At the HSE06 hybrid DFT level, the (101) face of GaCoZr4 (P4/mcc, No. 124) (4.1 Å thick) shows a density of states within about 0.2 eV of the Fermi energy of 0.722 states/eV per atom.
According to DFT (PBEsol), CdAs2 (I4122, No. 98) has a theoretical maximum bandgap in the neighbourhood of the Fermi energy of 0.264 eV and a theoretical E_LUMO − E_HOMO of 0.264 eV. Experimentally, it has a band gap of 1.0 eV (298 K).
At the r2SCAN meta-GGA level, a neutral Ge vacancy (next to 2 Co and 2 Ru) in La2Co3RuGe4 (P-4m2) (30-atom cell, from the pure elements) shows an E_form of 3.1 eV.
At the DFT (PBEsol) level, a neutral Cu vacancy defect (site 4 of 4) in In3Cu8Ag (P3m1, No. 156) (36-atom simulation cell) shows a density of states within about 0.4 eV of the Fermi energy of 0.334 states/eV per atom.